Simulation summary

r2SCAN+rVV10 gives the body-centered cubic Ta(110)/cubic KMgF3(100) interface (remark: this method failed a lab check: work of separation) a separation work of 0.77 J/m^2. r2SCAN+rVV10 gives the cubic ErNiSb(100)/tetragonal LaOF(001) interface a separation work of 1.33 J/m^2, a shortest nearest-neighbour distance across the interface of 2.18 Å and an interface dipole (ID) of 0.40 eV. r2SCAN+rVV10 gives I4mm Pb2ZrTiO6(110) [perovskite (100)] on C2/c Li3TaO4(001) a separation work of 2.40 J/m^2, a shortest nearest-neighbour distance across the interface of 2.00 Å and an interface dipole (ID) of -0.69 eV. r2SCAN+rVV10 gives the hexagonal PtSn(10-10)/tetragonal SrMoO4(001) interface (remark: this method failed a lab check: work of separation) a separation work of 0.40 J/m^2.